Computed values

| Compound | Case | Theory | Remark | Activation energy of the vacancy hop relative to that of Ni itself (difference in barriers minus vacancy binding) [eV] |
|---|---|---|---|---|
| copper in place of an nickel atom in amorphous Ni$_{50}$Ta$_{50}$ | averaged over the different sites | RPBE on r2SCAN geometries | the same calculation in r2SCAN missed its lab check; a learned potential made the glass; only 2 sites gave a value; sites were chosen for an easy hop of the host's atom | 0.01 |
| ruthenium in place of an nickel atom in amorphous Ni$_{55}$W$_{45}$ | averaged over the different sites | PBEsol on r2SCAN geometries | the same calculation in r2SCAN missed its lab check; a learned potential made the glass; only 2 sites gave a value; sites were chosen for an easy hop of the host's atom | 0.00 |
| iridium in place of an nickel atom in amorphous Ni$_{55}$W$_{45}$ | averaged over the different sites | PBEsol on r2SCAN geometries | the same calculation in r2SCAN missed its lab check; a learned potential made the glass; sites were chosen for an easy hop of the host's atom | 0.06 |
| gold in place of an nickel atom in amorphous Ni$_{50}$Zr$_{50}$ | averaged over the different sites | PBEsol on r2SCAN geometries | the same calculation in r2SCAN missed its lab check; a learned potential made the glass; only 1 site gave a value; sites were chosen for an easy hop of the host's atom | -0.05 |